{"formula": "low-density a-InGaZnO4 (ρ = 5.24 g/cm³)", "case": "O atom (bonded to 1 Ga and 2 Zn at 1.80 to 1.94 Å), defect-free, quenched sample 8", "xc": "LAK on r2SCAN geometries", "remark": "such values missed their lab check; a learned potential made the glass", "¹⁷O quadrupolar coupling constant C_Q [MHz]": 4.35}
{"formula": "amorphous In-Ga-Zn-O (In:Ga:Zn = 3:1:1)", "case": "Zn atom (bonded to 4 O; 3.42 Å from the defect) at interstitial H (charge -1; as a hydroxyl; nearest metals In at 2.7 Å, In at 2.8 Å, In at 2.9 Å, Ga at 2.9 Å and Zn at 3.1 Å)", "xc": "HSE06 on r2SCAN geometries", "remark": "such values missed their lab check; a learned potential made the glass; it may ionize in a larger cell; metals trap two of the electrons, and in HSE06 such forms are almost never as stable as charge +1; includes a lasting rearrangement of the glass", "⁶⁷Zn quadrupole coupling C_Q (eQV_zz/h) [MHz]": 35.3}
{"formula": "otherwise clean Si(001)-2×1, with one As atom in the nearest like top site that isn't bonded to the site", "case": "reaction Cl* + H* → HCl(g) (recombinative desorption) at the two atoms of one dimer (Si-Cl and Si-H), 2.36 nm² cell", "xc": "RPBE//r2SCAN+rVV10", "remark": "not checked against measurements", "reaction energy ΔEr to the isolated products [eV]": 2.38, "energy change of reaction up to the adsorbed products [eV]": 2.52, "desorption energy of the gas-phase product [eV]": -0.14}
{"formula": "the gas-phase ion-pair formation e⁻ + iPrOH → CH3CHOH⁺ + CH3⁻ + e⁻", "case": "parent molecule: isopropanol", "xc": "r2SCAN-D4//ωB97X-D3(BJ)", "remark": "not checked against measurements", "thermodynamic energy threshold E_thr at 0 K [eV]": 10.21}
{"formula": "second TS of H2SO4-promoted hydrolytic Si–N bond scission in aqueous Si(NH2)3-NHSiH3 (a molecular model of silicon nitride)", "case": "3 further explicit waters, etchant at 1 mol/L, its parts already together, associative path; at this point: H transfer", "xc": "ωB97M-V/SMD//B3LYP-D4", "WBI of the Si–N bond to the leaving group": 0.80, "IAO partial charge of the central Si [e]": 1.73, "IAO charge q(N) of the leaving atom [e]": -1.18}
{"formula": "pair of neutral Mn and Se atoms in vacuum", "case": "lowest electronic state found, relative to the separate atoms", "xc": "scalar-relativistic LDA", "remark": "not checked against measurements", "interaction potential at an internuclear distance of 0.25 Å [eV]": 8901.7, "interaction potential at an internuclear distance of 0.3 Å [eV]": 5813.9, "interaction potential at an internuclear distance of 0.35 Å [eV]": 3996.2, "interaction potential at an internuclear distance of 0.4 Å [eV]": 2703.1, "interaction potential at an internuclear distance of 0.45 Å [eV]": 1882.1, "interaction potential at an internuclear distance of 0.5 Å [eV]": 1354.3}
{"formula": "first intermediate in the aqueous cleavage of the Si-N bond of Si(OPO(OH)2)(OH)2-NHSiH3 (a cluster model of nitride in phosphoric acid) by water", "case": "3 further explicit waters, in pure water, associative path; at this point: adduct", "xc": "B3LYP-D4/C-PCM", "r(Si–N_leaving) [Å]": 1.933}
{"formula": "hydrolytic cleavage of the germanium–silicon bond of the SiGe model compound GeH3-SiH3 by H2O in an aqueous medium", "case": "3 further explicit waters, in pure water, direct path with no adduct", "xc": "ωB97M-V/C-PCM//B3LYP-D4", "remark": "this method missed its lab check; ωB97M-V's barriers for Ge and SiGe are far above those from measured etch rates", "activation free energy at 25 °C (largest rise from the reactants or any earlier minimum) [kJ mol⁻¹]": 210.5, "log₁₀(k_TST/s⁻¹) per bond (pure H₂O, 25 °C)": -24.1}
{"formula": "gaseous Nb(NtBu)F2", "case": "name: (tert-butylimido)difluoroniobium", "xc": "PBE0-D3(BJ)//ωB97X-D3(BJ)", "remark": "not checked against measurements", "VIE [eV]": 8.03, "adiabatic IP [eV]": 7.60, "EA_v [eV]": 1.01, "adiabatic EA [eV]": 1.09, "VDE of the anion [eV]": 1.15}
{"formula": "C3H6NO3⁻ binding to [Al(H2O)6]³⁺ in water to give [Al(C3H6NO3)(H2O)4]²⁺ with release of 2 H2O", "case": "ligand, in any protonation state: L-serinate", "xc": "PBE0-D3(BJ)/SMD//B3LYP-D4 with 12 explicit outer waters", "remark": "the same calculation in ωB97M-V/SMD missed its lab check; the method's mean absolute error on like measurements is 2.2 log units", "base-10 logarithm of the binding constant K at 25 °C": 8.5}
{"formula": "the gas-phase dissociative ionization e⁻ + MoOBr3 → MoOBr2 + Br⁺ + 2 e⁻", "xc": "CCSD(T)//ωB97X-D3(BJ)", "remark": "not checked against measurements; some of this molecule's thresholds have a large triples correction", "thermodynamic energy threshold E_thr at 0 K [eV]": 14.39}
{"formula": "the gas-phase ion-pair formation e⁻ + Ir(O)H → IrO⁺ + H⁻ + e⁻", "xc": "CCSD(T)//ωB97X-D3(BJ)", "remark": "not checked against measurements; some of this molecule's thresholds have a large triples correction", "thermodynamic energy threshold E_thr at 0 K [eV]": 11.68}
{"formula": "bare Ru(0001) surface", "case": "N atom (in C6H18N3Ti; bonded to 2 C and Ti, and to Ru of the surface; one of 2 alike) of the adsorbed product of the step Ti(NMe2)4 → Ti(NMe2)3* + NMe2*, coverage 0.99 per nm²", "xc": "PBEsol ΔSCF on r2SCAN+rVV10 geometries", "remark": "its lab check passed, but had no case like this; the product may have lower forms", "N 1s binding energy (referenced to the Fermi level, calibrated to one measured line) [eV]": 398.64}
{"formula": "initially clean monoclinic ZrO2(-111) with 3.0 HBr per nm² adsorbed", "case": "1.33 nm² cell", "xc": "r2SCAN+rVV10", "remark": "a rebuilt layer, which a real surface needn't reach", "energy of the slab's highest occupied electronic state, with the vacuum level at zero [eV]": -7.06, "LUMO energy of the slab with respect to the vacuum level [eV]": -3.28}
{"formula": "amorphous In-Ga-Zn-O (In:Ga:Zn = 4:2:3)", "case": "O atom (bonded to 2 In and 2 Zn at 1.95 to 2.51 Å), defect-free, quenched sample 1", "xc": "r2SCAN with semicore states", "remark": "such values missed their lab check; a learned potential made the glass", "¹⁷O quadrupolar coupling constant C_Q [MHz]": -3.17}
{"formula": "Si (elemental silicon)", "case": "Ca interstitial defect (Ca_i), charge +1, spin 1/2, about C3v symmetry, nucleus: Si with 4 Si at 2.35 to 2.36 Å, 4.56 Å from the atom with the most spin, mean of 3 alike", "xc": "PBEsol on HSE06 geometries", "remark": "probably depends on the cell's size; the isotropic part lacks core polarization", "isotropic hyperfine interaction with the ²⁹Si nucleus [MHz]": -33.1, "b(²⁹Si) (A∥ = a + 2b) [MHz]": 0.12}
{"formula": "initially bare wurtzite ZnO(10-10), after replacing 6.0 O per nm² by 2 Br each", "case": "1.34 nm² cell", "xc": "HSE06//r2SCAN+rVV10", "shift of the vacuum level from the unmodified surface, relative to the potential deep in the slab [eV]": 1.44}
{"formula": "gas-phase oxidative addition Ru(PhEt) + SiH4 → RuH(PhEt)(SiH3)", "case": "PhEt: ethylbenzene", "xc": "PBE0-D3(BJ) on a saddle from the learned potential OrbMol-v2", "remark": "not checked against measurements; DFT didn't confirm this saddle", "electronic energy of the singlet transition state relative to the separated reactants [kJ mol⁻¹]": 39.8}
{"formula": "the gas-phase ligand exchange MoO2Cl2 + Al(C2H5)3 → MoO2(C2H5)Cl + Al(C2H5)2Cl", "xc": "ωB97M-V//ωB97X-D3(BJ)", "remark": "not checked against measurements; DFT didn't confirm the whole path; part of the path wasn't followed, so the barrier may be higher", "Δ‡H at 298 K referenced to the separated reactants (singlet reaction path) [kJ mol⁻¹]": -39.1}
{"formula": "bare TiN (100) substrate", "case": "C atom (in C9H17HfN2; bonded to H, 2 C and Hf; one of 5 alike) of the adsorbed product of the step HfCp(NMe2)3 → Hf(C5H5)(NMe2)2* + NMe2*, coverage 0.86 per nm²", "xc": "r2SCAN+rVV10", "remark": "the program warned about the relaxation's electronic state; the product may have lower forms", "C-H bond distance [Å]": 1.08, "shortest C–C bond length [Å]": 1.41, "longest C–C bond length [Å]": 1.43, "C-Hf bond distance [Å]": 2.48, "perpendicular height above the outermost heavy atom of the adsorbate-free substrate [Å]": 2.9}
{"formula": "pair of neutral As and Pt atoms in vacuum", "case": "lowest electronic state found, classical scattering by the repulsive part of the potential, by centre-of-mass energy", "xc": "scalar-relativistic CCSD(T)", "remark": "not checked against measurements", "MTCS at 100 eV [Å²]": 4.73, "MTCS at 300 eV [Å²]": 3.13, "MTCS at 1000 eV [Å²]": 1.77, "MTCS at 3000 eV [Å²]": 0.984}
{"formula": "GaN (gallium mononitride)", "case": "N vacancy neighboring Fe substituting for Ga (V_N–Fe_Ga), charge 0, spin 2, about Cs symmetry, nucleus: N with 3 Ga at 1.92 to 1.95 Å and 1 Fe at 1.99 Å, 1.99 Å from the atom with the most spin", "xc": "HSE06", "site-projected net spin of p character (PAW sphere) [electrons]": 0.038}
{"formula": "Si2Cl6* dissociation into SiCl2SiCl3* and Cl* on the Si-terminated C49-TiSi2(021) surface (a < c < b)", "xc": "harmonic transition-state theory on RPBE//rev-vdW-DF2", "log10 of the reverse rate coefficient in s⁻¹ per surface site at 300 °C, for unit coverages of the reacting species": -0.9, "log10 of the reactive sticking coefficient at 300 °C": -16.4}
{"formula": "amorphous In-Ga-Zn-O (In:Ga:Zn = 1:1:2)", "case": "Zn atom (bonded to 4 O; 2.57 Å from the defect) at interstitial H (charge +1; as a hydroxyl; nearest metals Zn at 2.5 Å, Zn at 2.6 Å, Zn at 2.6 Å, Zn at 2.9 Å and Zn at 3.0 Å)", "xc": "HSE06 on r2SCAN geometries", "remark": "such values missed their lab check; a learned potential made the glass; includes a lasting rearrangement of the glass", "⁶⁷Zn quadrupole coupling C_Q (eQV_zz/h) [MHz]": 24.7}
{"formula": "a-SiO2 (4.1 OH/nm²)", "case": "reaction O-H* + HfCl4 → O-HfCl3* + HCl at a full inhibitor layer of 1,2,4-triazole (bound by triazole + OH* → C2H2N3* + H2O; 3.4 per nm²), less one molecule per cell,, 1.45 nm² cell", "xc": "rev-vdW-DF2//r2SCAN+rVV10", "remark": "not checked against measurements; one patch of a glass that a learned potential made; the slab has a lower form", "TS energy relative to separated reactants [eV]": -0.71, "energy barrier with respect to the adsorbed state [eV]": 0.75, "ETS(inhibited) − ETS(uninhibited), each at its best site [eV]": -0.24, "E(adsorbed products) − E(separated reactants) [eV]": -1.28, "reaction energy between isolated reactants and isolated products [eV]": -0.88}
{"formula": "amorphous In-Ga-Zn-O (In:Ga:Zn = 2:1:1)", "case": "O atom (bonded to 4 In; 3.76 Å from the defect) at interstitial H (charge +1; as a hydroxyl; nearest metals Zn at 2.5 Å, In at 2.7 Å, In at 2.8 Å, In at 3.2 Å and In at 3.2 Å)", "xc": "LAK on r2SCAN geometries", "remark": "such values missed their lab check; a learned potential made the glass", "¹⁷O quadrupolar coupling constant C_Q [MHz]": 3.37}
{"formula": "interstitial oxygen impurity at the 31° asymmetrical (-5 -3 4)/(-3 2 1) boundary in CuAl2 (θ phase)", "case": "site ranked 29 of 88 from the most stable by a learned potential, 0.91 solute atoms per nm²", "xc": "r2SCAN", "remark": "not checked against measurements", "segregation energy ΔE_seg from the energetically preferred site in bulk CuAl2 (negative = attractive) [eV]": 0.81}
{"formula": "normal-density amorphous SiO2 prepared by bond switching with a single Mg interstitial", "case": "charge 0, mean over cells' lowest sites", "xc": "DD-PBE0 on r2SCAN geometries", "remark": "not checked against measurements; the glass is a bond-switching model", "E_sol vs. isolated Mg atom [eV]": -0.74}
{"formula": "rock-salt hafnium(IV) carbide", "sg": "Fm-3m", "xc": "PBEsol + Boltzmann transport with electron-phonon scattering", "remark": "the same calculation in r2SCAN missed its lab check on Hall coefficients for a constant mean free path", "weak-field ordinary Hall coefficient at 295 K [×10⁻¹⁰ m³/C]": 3.22, "Hall mobility limited by electron-phonon scattering at T = 295 K [cm²/Vs]": 25}
{"formula": "cubic BAs", "sg": "F-43m", "case": "Y on B's site, neutral, Y relaxed off the site, like an interstitial beside a vacancy, 1e20 defects/cm³", "xc": "HSE06 (partly with r2SCAN force constants) + T-matrix and Boltzmann transport", "remark": "the same calculation in r2SCAN missed its lab check; from a small supercell, whose images affect the defect strongly", "avg. phonon-defect scattering rate (ΔIFC only, f = 1.5 THz) [ns⁻¹]": 1.0, "avg. phonon-defect scattering rate (ΔIFC only, f = 2 THz) [ns⁻¹]": 3.8, "avg. phonon-defect scattering rate (ΔIFC only, f = 3 THz) [ns⁻¹]": 150, "avg. phonon-defect scattering rate (ΔIFC only, f = 4 THz) [ns⁻¹]": 130, "avg. phonon-defect scattering rate (ΔIFC only, f = 6 THz) [ns⁻¹]": 91, "avg. phonon-defect scattering rate (ΔIFC only, f = 8 THz) [ns⁻¹]": 89}
{"formula": "rutile TiO2 with 1 Ti replaced by Ce in a supercell of 8 formula units", "case": "stress-free, space group P1, the ideal rutile cell's axes a ≤ b, single domain at 0 K and fixed strain", "xc": "LDA", "remark": "the same calculation in r2SCAN+rVV10 missed its lab check; a very soft mode makes the permittivity uncertain along one axis; functionals disagree on how polar it is; the cell is polar, so this may be a frozen ferroelectric's response; undoped rutile TiO2 comes out much too soft", "minimum principal static relative permittivity": 88.1, "middle eigenvalue of the static dielectric tensor": 119, "static relative permittivity εr (maximum principal value)": 450}
{"formula": "the gas-phase reaction Cu(NMe2) → CuH + MeN=CH2", "xc": "ωB97M(2)//PBE0-D3(BJ)", "remark": "not checked against measurements", "single-step enthalpy barrier at 298 K [kJ mol⁻¹]": 140.2}